Computed values

crystal, symmetry, case, theory, result
orthorhombic AgIn5, Cmmm, -0.8% biaxial strain in the (100) plane, vdW-DF-cx, mean density of states in a window of roughly ±0.2 eV centred on EF 0.432 states/eV per atom
orthorhombic Cu3In2Bi, Amm2, -, DFT-PBEsol, mean density of states in a window of roughly ±0.2 eV centred on EF 0.338 states/eV per atom
tetragonal Fe8Zn, I4/mmm, -, DFT-r2SCAN, mean density of states in a window of roughly ±0.2 eV centred on EF 0.618 states/eV per atom; spin polarisation near the Fermi level -54.87 %; maximum local spin moment 2.729 Bohr magnetons
rhombohedral Zr3Se5Te, R3, -1.5% biaxial strain in the (0001) plane, rev-vdW-DF2, mean density of states in a window of roughly ±0.2 eV centred on EF 0.135 states/eV per atom; total energy per atom referenced to zero strain 4.346 meV per atom; mean in-plane normal stress in the tension-positive convention -1.720 GPa
CaRhCl6, R-3, -, DFT-r2SCAN, mean density of states in a window of roughly ±0.2 eV centred on EF 0.805 states/eV per atom
Fe4CoNi2, Fmm2, +3% biaxial strain in the (001) plane, DFT-HSE06, mean density of states in a window of roughly ±0.2 eV centred on EF 0.398 states/eV per atom; spin polarisation near the Fermi level -41.54 %; maximum local spin moment 3.096 Bohr magnetons
orthorhombic Zr3VO, Cmcm, spins ferromagnetic, DFT (LDA), mean density of states in a window of roughly ±0.2 eV centred on EF 1.145 states/eV per atom; spin polarisation near the Fermi level -1.83 %; maximum local spin moment 1.075 Bohr magnetons
elpasolite Cs2KVF6, -, -, DFT-r2SCAN, mean density of states in a window of roughly ±0.2 eV centred on EF 0.830 states/eV per atom; spin polarisation near the Fermi level 100 %
trigonal HfTaGaC, P-3m1, -, DFT-r2SCAN, mean density of states in a window of roughly ±0.2 eV centred on EF 0.279 states/eV per atom
FeCo4Pd, P3m1, -, DFT (LDA), mean density of states in a window of roughly ±0.2 eV centred on EF 0.963 states/eV per atom; spin polarisation near the Fermi level -56.21 %; maximum local spin moment 2.602 Bohr magnetons
tetragonal HfIr6Sn, P4/mmm, -, mBEEF, mean density of states in a window of roughly ±0.2 eV centred on EF 0.723 states/eV per atom
monoclinic VPt2S4Te2, C2/m, -, MVS, mean density of states in a window of roughly ±0.2 eV centred on EF 0.388 states/eV per atom; maximum local spin moment 1.516 Bohr magnetons
RhAg6, I4/mmm, -, DFT-r2SCAN, mean density of states in a window of roughly ±0.2 eV centred on EF 0.465 states/eV per atom; spin polarisation near the Fermi level -39.52 %; maximum local spin moment 0.756 Bohr magnetons
rhombohedral AgSb2S4, R-3m, -, SCAN+rVV10, mean density of states in a window of roughly ±0.2 eV centred on EF 0.449 states/eV per atom
orthorhombic U2CoPtSn, Pmc21, -, OFR2, mean density of states in a window of roughly ±0.2 eV centred on EF 1.514 states/eV per atom; spin polarisation near the Fermi level 58.67 %; maximum local spin moment 1.789 Bohr magnetons
Na3RhO4, I4/mmm, -, DFT-PBEsol, mean density of states in a window of roughly ±0.2 eV centred on EF 0.568 states/eV per atom; spin polarisation near the Fermi level 93.61 %; maximum local spin moment 0.756 Bohr magnetons